At the PBEsol level, Ba₃OS₂ [P-3m1, trigonal] (ordered, space group P-3m1, 17% unlike pairs) shows a theoretical band gap of 1.91 eV.
According to r2SCAN, BiF₆In [R-3, rhombohedral] has a lattice constant a of 5.418 Å, a lattice constant c of 15.55 Å, a density of 5.515 g/cm³ and a mean distance to the nearest neighbour of 2.108 Å.
At the HISS level, Ge₂HfRu₄Si₂Zr₂ [Immm, orthorhombic] shows a volume of 15.6 Å³ per atom.
According to HLE16, Mg2Pb3S3Se2 [Imm2] (at 8 GPa) has a theoretical smallest direct gap of 1.437 eV.